Relaxed structures from a DFT study of these cases:
- atomic F on the N-terminated ε-TaN(10-11) surface; 1.2 F atoms/nm²
- subsurface interstitial F under the N-terminated ε-TaN(10-11) surface; 1.2 F atoms/nm²
- inward diffusion of F at the N-terminated ε-TaN(10-11) surface; 1.2 F atoms/nm²
- outward diffusion of F at the N-terminated ε-TaN(10-11) surface; 1.2 F atoms/nm²
- the transition state for diffusion of F into the N-terminated ε-TaN(10-11) surface; 1.2 F atoms/nm²

They can include metastable forms, forms that only their symmetry keeps from distorting, and reference structures, such as a clean host or a free molecule. Many lattices were held, and may come from another functional. Learned potentials proposed many of the starting structures, and made any amorphous part.

A slab (1 F, 45 N and 45 Ta atoms), relaxed in rev-vdW-DF2 with the first 33 atoms held:
91
Lattice="9.488 0 0 -3.4012 8.8574 0 0 0 25.2" pbc="T T F"
N 0.359 2.33 5.5
N 5.551 5.282 5.5
N 1.255 8.235 5.5
Ta 6.535 0.306 6.053
Ta 2.239 3.258 6.053
Ta -2.057 6.211 6.053
Ta 0.359 0.523 6.462
N 7.238 2.316 6.462
Ta 5.551 3.475 6.462
N 2.942 5.268 6.462
Ta 1.254 6.428 6.462
N -1.355 8.221 6.462
Ta 3.671 0.74 6.87
Ta -0.625 3.692 6.87
Ta 4.566 6.645 6.87
N 3.864 2.828 7.423
N -0.433 5.78 7.423
N 4.759 8.732 7.423
N 5.551 0.68 7.949
N 1.254 3.633 7.949
N 6.446 6.585 7.949
Ta 7.431 1.608 8.502
Ta 3.134 4.561 8.502
Ta -1.162 7.513 8.502
N 2.942 0.666 8.91
Ta 1.254 1.825 8.91
N -1.355 3.619 8.91
Ta 6.446 4.778 8.91
N 3.837 6.571 8.91
Ta 2.15 7.73 8.91
Ta 4.566 2.043 9.318
Ta 0.27 4.995 9.318
Ta 5.462 7.948 9.318
N -0.429 1.178 9.876
N 4.763 4.136 9.871
N 0.467 7.083 9.885
N 6.449 1.976 10.4
N 2.146 4.933 10.413
N -2.147 7.888 10.404
Ta 8.328 2.92 10.948
Ta 4.025 5.862 10.954
Ta -0.268 8.813 10.957
N 3.849 1.982 11.345
Ta 6.446 0.172 11.365
Ta 2.148 3.127 11.362
N -0.457 4.934 11.371
Ta -2.142 6.087 11.37
N 4.728 7.869 11.367
Ta 0.268 0.391 11.773
Ta 5.484 3.365 11.757
Ta 1.163 6.302 11.793
N 0.449 2.497 12.307
N 5.657 5.432 12.318
N 1.368 8.395 12.356
N 2.126 0.343 12.849
N 7.355 3.292 12.846
N 3.052 6.199 12.87
Ta 4.071 1.362 13.351
Ta -0.273 4.238 13.432
Ta 4.924 7.144 13.422
N 9.028 0.283 13.81
Ta 7.369 1.478 13.805
N 4.778 3.266 13.807
Ta 3.049 4.366 13.838
Ta -1.335 7.344 13.817
N 0.419 6.234 13.862
Ta 1.116 1.713 14.193
Ta 6.359 4.638 14.233
Ta 2.144 7.569 14.232
F 0.185 8.606 14.685
N 5.679 0.849 14.761
N 1.307 3.786 14.768
N 6.516 6.706 14.798
N -1.25 4.551 15.338
N 3.955 7.46 15.299
Ta 4.987 2.569 15.891
Ta 0.679 5.578 15.938
Ta 5.844 8.508 15.902
N 0.421 1.632 16.227
Ta 8.187 2.677 16.234
Ta 3.87 5.598 16.23
N 5.63 4.547 16.3
Ta 2.142 2.898 16.522
N 1.408 7.534 16.468
Ta 6.408 0.071 16.572
Ta -2.256 5.985 16.603
Ta -0.47 8.497 16.681
N 3.494 1.526 17.13
N 2.266 4.838 17.114
N 6.575 1.961 17.153
N -2.213 7.856 17.314

A slab (1 F, 45 N and 45 Ta atoms), relaxed in rev-vdW-DF2 with the first 33 atoms held:
91
Lattice="9.488 0 0 -3.4012 8.8574 0 0 0 25.2" pbc="T T F"
N 0.359 2.33 5.5
N 5.551 5.282 5.5
N 1.255 8.235 5.5
Ta 6.535 0.306 6.053
Ta 2.239 3.258 6.053
Ta -2.057 6.211 6.053
Ta 0.359 0.523 6.462
N 7.238 2.316 6.462
Ta 5.551 3.475 6.462
N 2.942 5.268 6.462
Ta 1.254 6.428 6.462
N -1.355 8.221 6.462
Ta 3.671 0.74 6.87
Ta -0.625 3.692 6.87
Ta 4.566 6.645 6.87
N 3.864 2.828 7.423
N -0.433 5.78 7.423
N 4.759 8.732 7.423
N 5.551 0.68 7.949
N 1.254 3.633 7.949
N 6.446 6.585 7.949
Ta 7.431 1.608 8.502
Ta 3.134 4.561 8.502
Ta -1.162 7.513 8.502
N 2.942 0.666 8.91
Ta 1.254 1.825 8.91
N -1.355 3.619 8.91
Ta 6.446 4.778 8.91
N 3.837 6.571 8.91
Ta 2.15 7.73 8.91
Ta 4.566 2.043 9.318
Ta 0.27 4.995 9.318
Ta 5.462 7.948 9.318
N -0.429 1.179 9.887
N 4.753 4.146 9.869
N 0.462 7.086 9.882
N 6.455 1.975 10.373
N 2.143 4.937 10.408
N -2.144 7.887 10.415
Ta 4.018 5.885 10.949
Ta 8.315 2.918 10.962
Ta -0.267 8.822 10.961
Ta 6.481 0.094 11.289
N 3.805 1.999 11.387
Ta 2.124 3.136 11.374
N -0.448 4.924 11.373
Ta -2.13 6.083 11.368
N 4.761 7.863 11.36
Ta 5.422 3.454 11.739
Ta 0.273 0.399 11.795
Ta 1.168 6.3 11.788
N 0.449 2.488 12.349
N 5.65 5.473 12.31
N 1.356 8.354 12.319
F 5.839 1.562 12.614
N 2.133 0.312 12.89
N 7.367 3.333 12.856
N 3.051 6.252 12.858
Ta -0.271 4.233 13.446
Ta 4.925 7.192 13.438
Ta 3.913 1.251 13.485
N 4.684 3.277 13.81
Ta 3.021 4.45 13.84
N 0.478 6.201 13.846
N 9.064 0.324 13.869
Ta 7.462 1.537 13.937
Ta -1.233 7.325 13.856
Ta 6.325 4.657 14.211
Ta 2.074 7.622 14.246
Ta 1.145 1.717 14.275
N 5.708 0.846 14.834
N 1.321 3.809 14.84
N 6.511 6.749 14.776
N 3.034 1.587 15.332
N 3.96 7.53 15.33
Ta 4.982 2.642 15.898
Ta 0.715 5.561 15.939
Ta 5.878 8.547 15.936
N 5.65 4.612 16.241
Ta 3.914 5.662 16.234
N 1.364 7.551 16.321
Ta -0.393 8.586 16.252
N 0.453 1.711 16.389
Ta 8.223 2.797 16.38
Ta 6.416 0.151 16.616
Ta 2.171 3.058 16.608
Ta -2.159 5.925 16.558
N -2.015 7.863 17.132
N 6.559 2.047 17.177
N -0.763 4.641 17.16
N 2.32 4.951 17.176

A slab (1 F, 45 N and 45 Ta atoms), relaxed in rev-vdW-DF2 with the first 33 atoms held:
91
Lattice="9.488 0 0 -3.4012 8.8574 0 0 0 25.2" pbc="T T F"
N 0.359 2.33 5.5
N 5.551 5.282 5.5
N 1.255 8.235 5.5
Ta 6.535 0.306 6.053
Ta 2.239 3.258 6.053
Ta -2.057 6.211 6.053
Ta 0.359 0.523 6.462
N 7.238 2.316 6.462
Ta 5.551 3.475 6.462
N 2.942 5.268 6.462
Ta 1.254 6.428 6.462
N -1.355 8.221 6.462
Ta 3.671 0.74 6.87
Ta -0.625 3.692 6.87
Ta 4.566 6.645 6.87
N 3.864 2.828 7.423
N -0.433 5.78 7.423
N 4.759 8.732 7.423
N 5.551 0.68 7.949
N 1.254 3.633 7.949
N 6.446 6.585 7.949
Ta 7.431 1.608 8.502
Ta 3.134 4.561 8.502
Ta -1.162 7.513 8.502
N 2.942 0.666 8.91
Ta 1.254 1.825 8.91
N -1.355 3.619 8.91
Ta 6.446 4.778 8.91
N 3.837 6.571 8.91
Ta 2.15 7.73 8.91
Ta 4.566 2.043 9.318
Ta 0.27 4.995 9.318
Ta 5.462 7.948 9.318
N -0.427 1.178 9.886
N 4.76 4.132 9.88
N 0.467 7.079 9.885
N 6.443 2.011 10.379
N 2.151 4.926 10.415
N -2.146 7.88 10.414
Ta 8.335 2.914 10.951
Ta 4.026 5.865 10.956
Ta -0.274 8.814 10.96
Ta 6.421 0.204 11.256
N 4.739 7.878 11.332
N 3.837 1.963 11.376
Ta 2.148 3.119 11.377
N -0.44 4.924 11.377
Ta -2.129 6.072 11.366
Ta 0.272 0.383 11.801
Ta 5.458 3.341 11.776
Ta 1.183 6.297 11.788
N 0.463 2.484 12.34
N 5.66 5.429 12.312
N 1.336 8.384 12.307
N 7.348 3.335 12.822
N 2.156 0.311 12.88
N 3.059 6.205 12.891
F 3.498 8.56 13.228
Ta 4.037 1.236 13.44
Ta -0.269 4.214 13.447
Ta 5.002 7.086 13.453
N 4.739 3.242 13.824
Ta 3.049 4.403 13.843
N 0.454 6.165 13.848
Ta -1.23 7.332 13.849
N 9.062 0.356 13.866
Ta 7.391 1.628 13.891
Ta 6.348 4.638 14.218
Ta 1.171 1.7 14.256
Ta 1.974 7.522 14.329
N 5.661 0.872 14.821
N 1.339 3.777 14.836
N 6.531 6.736 14.795
N 3.054 1.568 15.302
N 3.954 7.454 15.335
Ta 4.983 2.625 15.907
Ta 5.861 8.546 15.925
Ta 0.71 5.502 15.962
Ta -0.4 8.583 16.246
N 5.669 4.586 16.253
Ta 3.92 5.614 16.265
N 0.44 1.691 16.353
Ta 8.219 2.805 16.352
N 1.348 7.523 16.357
Ta 6.43 0.138 16.58
Ta 2.177 3.017 16.601
Ta -2.171 5.926 16.584
N -2.029 7.871 17.123
N 6.582 2.019 17.17
N -0.781 4.63 17.18
N 2.316 4.907 17.193
